Simulation summary

| crystal | space group | method | net moment [μB per atom] |
|---|---|---|---|
| Cs3Sn2Br9 | No. 186 | r²SCAN+rVV10 | 0.00 |
| PtAg | No. 187 | DFT-r2SCAN | 0.00 |
| Rb3Au3P2 | No. 166 | DFT-PBEsol | 0.00 |
| K2PbCr2O8 | R-3m | DFT-r2SCAN | 0.00 |
| SnSbTe4 | P-3m1 | r²SCAN+rVV10 | 0.00 |
| irarsite (IrAsS) | No. 198 | r²SCAN+rVV10 | 0.00 |
| SnClF (tin(II) chloride fluoride) | No. 11 | rev-vdW-DF2 | 0.00 |
| Li2ThCl6 | No. 162 | DFT-r2SCAN | 0.00 |